{"formula": "AgAuSn", "sg": "R3m", "case": "at the lattice parameters of AgInSn", "xc": "GGA-PBEsol", "calculated band gap Eg [eV]": 0.0}
{"formula": "zinc blende CdS", "case": "under 1 GPa pressure", "xc": "PBE0", "calculated band gap Eg [eV]": 2.9, "experiment": "CdS (zincblende, F-43m) at ambient pressure: band gap = 2.53 eV"}
{"formula": "AgI", "sg": "F-43m", "xc": "HSE", "calculated band gap Eg [eV]": 2.5, "experiment": "band gap = 2.8 eV (zincblende)"}
{"formula": "ScAl2N3", "sg": "I-4m2", "xc": "r²SCAN", "calculated band gap Eg [eV]": 2.9}